Simulation summary

Ga$_2$MoTi$_3$ (P4/mmm, no. 123) | PBEsol | lowest optical phonon at the zone centre (negative if imaginary) 106.1 cm⁻¹
BiFeO$_4$ (I4$_1$md, no. 109) | SevenNet-0 (machine-learned potential) | lowest optical phonon at the zone centre (negative if imaginary) 78.88 cm⁻¹
VTiC$_2$ (P6$_3$/mmc, no. 194) | PBEsol | lowest optical phonon at the zone centre (negative if imaginary) 172.4 cm⁻¹
Mn$_2$VAs (Fm$\bar{3}$m, no. 225) | r2SCAN | lowest optical phonon at the zone centre (negative if imaginary) 203.0 cm⁻¹
Ni$_4$Pd$_3$Co (I4/mmm, no. 139) | SevenNet-l3i5 (machine-learned potential) | lowest optical phonon at the zone centre (negative if imaginary) 93.35 cm⁻¹
PtIr$_5$ (P4/mmm, no. 123) | PET-MAD-S 1.6 (machine-learned potential) | lowest optical phonon at the zone centre (negative if imaginary) 68.00 cm⁻¹
WTaGe (P$\bar{6}$2m, no. 189) | PET-MAD-S 1.6 (machine-learned potential) | lowest optical phonon at the zone centre (negative if imaginary) 67.87 cm⁻¹
Cu$_2$AgPt (P4/mmm, no. 123) | PET-OMat-S (machine-learned potential) | lowest optical phonon at the zone centre (negative if imaginary) 89.58 cm⁻¹
Ni$_4$Co$_4$Mn (I4/mmm, no. 139) | MEAM (force field) | lowest optical phonon at the zone centre (negative if imaginary) 179.1 cm⁻¹
RuSeTe (P2$_1$/c, no. 14) | PBEsol | lowest optical phonon at the zone centre (negative if imaginary) 98.98 cm⁻¹
NbRb$_2$F$_2$Br$_4$ (C2/m, no. 12) | PET-MAD-S 1.6 (machine-learned potential) | lowest optical phonon at the zone centre (negative if imaginary) 27.17 cm⁻¹
Cu$_4$Ru$_2$La$_3$ (C2/m, no. 12) | MACE-MPA-0 (machine-learned potential) | lowest optical phonon at the zone centre (negative if imaginary) 37.09 cm⁻¹